DFT results

Task: estimate the r²SCAN on r²SCAN+rVV10 geometries result for a free-standing (101) film of 6 cation layers cut from tetragonal (P42/nmc) ZrO2 (indexed on a 3.6 × 3.6 × 5.2 Å cell, bare, doped with 2 Dy for Zr and 1 O vacancy per 45 Å² cell, dopants in the outermost cation layer) (remark: the same calculation in r2SCAN+rVV10 missed its lab check; the doped film is only metastable with the dopants in the middle).
Answer: E_seg(Dy) vs. slab center, negative means segregation is favored -0.505 eV per Dy

Q: What does r²SCAN+rVV10 give for a free-standing (001) film of 6 cation layers cut from monoclinic (P21/c) Hf0.5Zr0.5O2 (Hf and Zr in alternate planes, 2×1 cell, bare, doped with 2 Dy for Hf and 1 O vacancy per 53 Å² cell, dopants in the outermost cation layer at the face with the lower vacuum level before doping) (remark: this method missed its lab check)?
A: The E_seg(Dy) vs. slab center, negative means segregation is favored is -0.751 eV per Dy.